gaseous nOctSH, name: 1-octanethiol | binary-encounter-Bethe (BEB) theory on G0W0 levels//ωB97X-D3(BJ) (remark: not checked against measurements) | electron ionization (EI) cross-section peak energy: 70 eV
gaseous TeMe(SMe), name: (methanethiolato)(methyl)tellurium | binary-encounter-Bethe (BEB) theory on G0W0 levels//ωB97X-D3(BJ) (remark: not checked against measurements) | electron ionization (EI) cross-section peak energy: 60 eV
gaseous GaMe2(O2CH), name: (formato)dimethylgallium | binary-encounter-Bethe (BEB) theory on G0W0 levels//ωB97X-D3(BJ) (remark: not checked against measurements) | electron ionization (EI) cross-section peak energy: 82 eV
gaseous C2HF3, name: trifluoroethylene | binary-encounter-Bethe (BEB) theory on G0W0 levels//ωB97X-D3(BJ) (remark: not checked against measurements) | electron ionization (EI) cross-section peak energy: 108 eV
gaseous GeH2FCl, name: chlorofluorogermane | binary-encounter-Bethe (BEB) theory on G0W0 levels//ωB97X-D3(BJ) (remark: not checked against measurements) | electron ionization (EI) cross-section peak energy: 78 eV
gaseous B(OH)2, name: dihydroxoboron | binary-encounter-Bethe (BEB) theory on G0W0 levels//ωB97X-D3(BJ) (remark: not checked against measurements) | electron ionization (EI) cross-section peak energy: 88 eV
gaseous InMe3(PH3), name: trimethyl(phosphine)indium | binary-encounter-Bethe (BEB) theory on G0W0 levels//ωB97X-D3(BJ) (remark: not checked against measurements) | electron ionization (EI) cross-section peak energy: 68 eV
gaseous GeCl2(NHMe2), name: dichloro(dimethylamine)germanium | binary-encounter-Bethe (BEB) theory on G0W0 levels//ωB97X-D3(BJ) (remark: not checked against measurements) | electron ionization (EI) cross-section peak energy: 67 eV